Simulation summary

SevenNet-l3i5 (machine-learned potential) run on Hg1 S3 Te1 Zn3 (space group Cm) finished: formation energy = -0.50 eV per atom
MACE-MPA-0 (machine-learned potential) run on Si7 Sn1 (space group R3) finished: formation energy = 0.19 eV per atom
DFT (PBE) run on Al1 Ga1 P1 Sb1 (space group Cm) finished: formation energy = -0.28 eV per atom
PET-OMat-S (machine-learned potential) run on Hf1 Te4 V1, 2D form finished: formation energy = -0.55 eV per atom
DFT (PBEsol) run on Al1 As6 Ga3 In2 (space group Cm) finished: formation energy = -0.27 eV per atom
DFT (PBE) run on Nb1 O6 Sn2 Ti1 (space group P4/mmm) finished: formation energy = -2.09 eV per atom
DFT (PBE) run on La2MnGa3 (space group P63/mmc) finished: formation energy = -0.45 eV per atom
DFT (PBEsol) run on Ge1 Sb2 Se1 Te3 (space group Imm2) finished: formation energy = -0.04 eV per atom